Compound	Space group	System	Theory	Remark	Result	lab value
intermetallic Fe7Ni2	P-3m1, trigonal	-	DFT (r2SCAN)	-	net magnetic moment μ 2.4 Bohr magnetons per atom	-
lanthanum silver fluoride (LaAgF4)	P4/mmm, tetragonal	-	DFT (r2SCAN)	-	net magnetic moment μ 0.0 Bohr magnetons per atom	-
(11-1) C6O2F4 surface	P21/c, monoclinic	-	r²SCAN+rVV10	-	surface energy γ 0.2 J/m2	-
sodium copper tantalum selenide (Na2CuTaSe4)	C2/c, monoclinic	-	DFT (r2SCAN)	-	formation energy from the elements -1.0 eV per atom	-
Li4P2O7	P-1, triclinic	-	hybrid DFT (HSE06)	-	calculated smallest valence-to-conduction band separation at the same k-point 7.72 eV	-
intermetallic LaIr2In2	P4/nmm, tetragonal	face: (0 0 1)	PET-OMat, on slabs that it relaxed and DFT didn't	-	mean surface energy γ of the equilibrium morphology, with slab geometries optimised by an ML potential alone 0.76 J/m2; A_hkl/A_total of the dominant {hkl} form in the Wulff construction (MLIP-only slab relaxation) 26 %; flatness of the equilibrium crystal shape from slabs relaxed only with a machine-learned interatomic potential 1; Wulff shape elongation (slabs relaxed with an MLIP only) 1.18; ECS sphericity from surface slabs optimised with an ML potential alone 0.97; Wulff-shape A_{001}/A_total (MLFF-only slab relaxation) 2 %	-
nickel vanadium oxide (NiV9O15)	P-1, triclinic	(211) surface	r²SCAN+rVV10	-	work function Φ 3.9 eV	-
silver beryllium tin sulfide (Ag2BeSnS4)	I-4, tetragonal	-	a search for surface states (r²SCAN)	a learned potential puts a cut that couldn't be used 0.17 J/m² lower	calculated extension of empty surface states into the gap from the conduction band edge 0.00 eV	-
BaSn(AsO4)2	C2/m	-	DFT (r2SCAN)	-	bulk modulus 58 GPa	-
thulium copper tungsten oxide (TmCuW2O8)	P2/c, monoclinic	-	HSE06, on the structure from r²SCAN	-	optical dielectric constant ε∞ calculated with HSE06 5.12	-
copper beryllium gallium sulfide (CuBe2GaS4)	I-4, tetragonal	-	hybrid DFT (HSE06)	-	calculated smallest valence-to-conduction band separation at the same k-point 3.40 eV; calculated band-gap energy (incl. SOC) 3.40 eV	-
palladium germanide (Pd3Ge2)	Cmcm, orthorhombic	(130) surface	the study of adsorption in HSE06+D4 (starting from r²SCAN's structures)	-	ΔE_H* (HSE06+D4) -0.35 eV; ΔE_S* (HSE06+D4) -0.64 eV; ΔE_H* − ΔE_S* at the HSE06-D4 level 0.29 eV	-
copper chromium vanadium sulfide (CuCrVS4)	Imma, orthorhombic	-	DFT (r2SCAN)	-	volume per atom 17 Å^3/atom	-
orthorhombic Ca3AsN	-	neutral calcium vacancy (V_Ca), μ_Ca at the Ca-rich limit	DFT (r2SCAN)	-	defect formation energy 3.7 eV	-
intermetallic ZnSnBi2	I-42d, tetragonal	face: (0 0 1)	a learned potential, on slabs that it relaxed and DFT didn't	-	area-weighted surface energy of the Wulff shape (MLIP-relaxed slabs, no DFT relaxation) 0.50 J/m2; percentage area of the dominant form in the equilibrium habit, from slabs optimised with a machine-learned interatomic potential and not DFT 23 %; equilibrium morphology flatness from MLFF-optimised slabs without DFT re-optimisation 1.01; Wulff shape elongation (MLIP-relaxed slabs, no DFT relaxation) 1; sphericity Ψ of the Wulff construction from slabs optimized with a machine-learned interatomic potential and not with DFT 0.98; area fraction of {001} facets in the Wulff shape (MLIP-relaxed slabs, no DFT relaxation) 0.00 %	-
ZnBe2Te3	Cc	-	optB86b-vdW	-	net magnetic moment μ 0.0 Bohr magnetons per atom	-
anti-K2NiF4-type Ba4Bi2O	-	-	DFT (r2SCAN)	-	net magnetic moment μ 0.0 Bohr magnetons per atom	-
CdBeS2	I-42d	-	hybrid DFT (HSE06)	-	calculated smallest valence-to-conduction band separation at the same k-point 3.56 eV; calculated band-gap energy (incl. SOC) 3.55 eV	-
ζ-Cu10Sn3	P63/m, hexagonal	-	DFT (r2SCAN)	-	calculated density 9.15 g/cc; decomposition energy (negative if stable) 30 meV/atom; cohesive energy (E_coh) 3.71 eV per atom; total DOS at the Fermi energy 0.22 per eV per atom	Cu10Sn3 (ζ-bronze, P63): density 8.95 g/cm³ (directly measured density)
intermetallic MgZr2Cu	P4/mmm, tetragonal	-	revTPSS	-	net magnetic moment μ 0.0 Bohr magnetons per atom	-
Mg2Te3O8	C2/c, monoclinic	-	hybrid DFT (HSE06)	-	calculated band gap Eg 4.9 eV	-
wolframite-type ScNbO4	P2/c	-	hybrid DFT (HSE06)	-	formation energy from the elements -3.2 eV per atom	-
Y2Te4O11	C2/c	-	an optimally tuned hybrid (PBE-based, with a spin-orbit correction)	-	calculated difference between the minimum direct gap and the fundamental gap with the optimally tuned hybrid functional 0.09 eV	-
barium niobium oxide (Ba4Nb14O23)	Cmmm, orthorhombic	interstitial iron (Fe_i)	DFT (r2SCAN)	-	Eb of one added Fe atom -3.28 eV; volume change on inserting one Fe atom 10.2 Å³; change in total cell magnetisation on addition of one iron atom 3.55 Bohr magnetons	-